Calculated properties

DFT (PBEsol) run on RuCo3Si4 (R3, #146), +4.5% equibiaxial strain in (10-10), other strain components zero finished: electronic DOS in a window of about ±0.2 eV centered on the Fermi energy = 0.564 states/eV per atom, near-EF spin polarization = -45.08 %, largest single-site spin moment (m_max) = 0.322 Bohr magnetons, average of the two in-plane principal stresses (tension taken as positive) = 18.85 GPa
DFT (PBEsol) run on TiVCo2 (Pmm2, #25), +2.4% isotropic strain within the (001) plane finished: electronic DOS in a window of about ±0.2 eV centered on the Fermi energy = 1.454 states/eV per atom, Fermi velocity averaged over the Fermi surface = 2.246 10⁵ m/s